Simulation summary

crystal  case  theory  remark  σ_ion (total, electron impact, 100 eV) [Å²]  σ_ion (total, electron impact, 200 eV) [Å²]  σ_ion (total, electron impact, 500 eV) [Å²]  σ_ion (total, electron impact, 1000 eV) [Å²]
gaseous InFBr2  name: dibromofluoroindium  binary-encounter-Bethe (BEB) theory on Hartree-Fock orbitals with an ωB97M-V threshold  not checked against measurements  11.2  9.10  5.52  3.41